At the r2SCAN+rVV10 level, C14H14CdCl2N2O4 (P-1) shows a hydrostatic pressure coefficient of the energy gap of -139 meV/GPa, a calculated bandgap volume deformation potential αV of 1.94 eV, a calculated direct-gap volume deformation potential aV of 1.52 eV and a bulk modulus B of 13.9 GPa. According to DFT (r2SCAN), La2Pd5Si2 (P4/mmm) has a hyperbolic spectral bandwidth Δ(ħω) of 0.00 eV and a ⟨ε2^inter⟩ (800–2500 nm) of 26. According to r2SCAN+rVV10, Cs₂MnPo₂ (Ibam, No. 72) has a valence-band separation Ev1 − Ev2 within the VBM spin channel of 0.04 eV. According to r2SCAN+rVV10, ordered LaTe₀.₂S₀.₈ (Immm, No. 71) has a formation energy per atom of -2.29 eV per atom. At the r2SCAN+U+rVV10 level, TlPbMn₂Cl₈ (P3̄, No. 147) shows a magnetic moment on the lead atom of -0.12 μB and a magnetic moment on the manganese atom of 4.18 μB. According to r2SCAN+rVV10, CsCd₄As₃ (R3̄m, No. 166) has an average Cs Bader charge of 0.73 e, an average Cd Bader charge of 0.51 e and an average As Bader charge of -0.93 e. According to r2SCAN+rVV10, C₇H₈O₉PbS (P1̄, No. 2) has a Pb 6s orbital occupancy per atom of 1.9, an occupied Pb 6s band center relative to the valence band maximum of -5.54 eV, a Pb 6p orbital occupancy per atom of 0.8, an occupied Pb 6p band center relative to the valence band maximum of -4.11 eV, a H 1s orbital occupancy per atom of 0.4 and an occupied H 1s band center relative to the valence band maximum of -7.07 eV. At the DFT (r2SCAN) level, CoNiSi₄ (P4/mmm, No. 123) shows an unscreened intraband plasma energy of 5.80 eV, a minimum unscreened plasma energy over polarizations of 5.54 eV, a first (lowest) plasmon energy of 20.60 eV, a solar-weighted absorptance of an optically thick sample of 49 %, a daylight transmittance of a 10 nm film of 42 % and a hyperbolic spectral bandwidth Δ(ħω) of 0.00 eV.